Computed values

According to transition-state theory on HSE06-D3(BJ)//r2SCAN+rVV10, the reaction H2S(g) → SH* + H* (dissociative adsorption; SH goes to the Ga atom and H to the As atom) at two bonded surface atoms (bare Ga and bare As) on (111)A-oriented GaAs with a clean 2×2 surface (surface supercell of 1.66 nm²) (remark: r2SCAN+rVV10 missed its lab check on barriers) has a log10 of the rate in s⁻¹ per unoccupied site for gas-phase reactant at 1 Torr crossing the barrier at 400 °C of 0.7, a log10 of the rate in s⁻¹ per unoccupied site for gas-phase reactant at 1 Torr crossing the barrier at 550 °C of 1.1, a log10 of the rate in s⁻¹ per unoccupied site for gas-phase reactant at 1 Torr crossing the barrier at 700 °C of 1.3, a log10 k (s⁻¹) for barrier crossing from the adsorbed state, 400 °C of 7.1, a log10 k (s⁻¹) for barrier crossing from the adsorbed state, 550 °C of 7.9 and a log10 k (s⁻¹) for barrier crossing from the adsorbed state, 700 °C of 8.5.
At the HSE06 level, N_O defect near the interface between amorphous HfO2 and the amorphous InGa3Zn2O8 beneath it (at a depth of 1.1 Å in amorphous HfO2 from interface 1, 3-fold coordinated by Hf) (remark: one site in one model; a metastable level; includes a wider rearrangement of the stack; not converged with the cell's size; this method missed its lab check; includes rebonding) shows a ΔQ (+1/0) of 19.5 amu^½ Å.
According to r2SCAN, β-Ga2O3 (C2/m) with substitutional Pb_Ga at a concentration of 1.6×10²¹ cm⁻³ (4.17% of Ga sites) (neutral dopants in a periodic cell, adjacent to 6 O, pure-host r2SCAN lattice, site on a mirror plane (m)) (remark: not checked against measurements; another form is close in energy, and other methods may prefer it) has a mean linear strain ε_lin if the fixed-cell constraint were released of 0.801 %, a strain along the a axis on full cell relaxation of 0.808 %, a strain along the b lattice vector with the cell unconstrained of 1.056 %, a linear strain along the a×b direction for a fully relaxed cell of 0.538 %, a (Δa/a)/N_dopant of 5.05 Å3 and a theoretical band gap change due to dopant-induced lattice strain alone of -0.190 eV.
At the ωB97M-V//PBE0-D3(BJ) level, the gas-phase reaction InH3(NCMe) → InH3 + MeCN (NCMe: acetonitrile) (remark: this method missed its lab check) shows a Gibbs free energy of reaction at 298 K and 1 bar of 16 kJ mol⁻¹, a Gibbs free energy of reaction at 500 K and 1 bar of -9 kJ mol⁻¹ and a Gibbs free energy of reaction at 700 K and 1 bar of -35 kJ mol⁻¹.
According to RPBE on r2SCAN geometries, Fe impurity in Ta2C (tantalum hemicarbide) (P-3m1, trigonal) (Δμ_i ≤ 0 and vacancy E_f ≥ 0 as the only bounds on the rich limits, no limits from other compounds) (remark: the same calculation in r2SCAN missed its lab check) has an equilibrium activation energy Q for diffusion via Ta vacancies in the Ta-rich limit, measured from its lowest-energy site of 7.48 eV and a C-rich equilibrium activation enthalpy of diffusion via V_Ta, with its most stable site as the zero of energy of 6.49 eV.
According to LAK on r2SCAN geometries, an O atom (bonded to 2 In and 1 Zn; 3.99 Å from the defect) at an O vacancy (charge 0; the missing O was bonded to 3 In; nearest metals In at 1.6 Å, In at 1.7 Å, In at 2.0 Å and In at 3.8 Å) in amorphous oxide of In and Zn in the atomic ratio 5:1 (remark: such values missed their lab check; a learned potential made the glass) has a ¹⁷O quadrupolar coupling constant C_Q of 4.37 MHz.
At the rev-vdW-DF2 level, Cr_Mo–H_ad complex in free-standing monolayer 2H-MoTe2 (remark: the same atoms are lower as another defect; such values missed their lab check) shows a transition level ε(-/2-) measured from the VBM of 1.65 eV, a transition level ε(-/2-) measured down from the CBM of -0.54 eV and a charge-state transition energy E(-1/-2) on the absolute vacuum scale of -3.43 eV.
At the HSE06 (relaxed in HSE06) level, an H-occupied O vacancy in amorphous In-Sn oxide with In:Sn = 5:1 (remark: a learned potential made the glass; not checked against measurements; leaves out levels buried in the valence band; some of its traps are shallow in r2SCAN, and may ionise in a larger cell) shows a std. dev. over sites of the occupied defect KS level, charge -1 of 0.23 eV.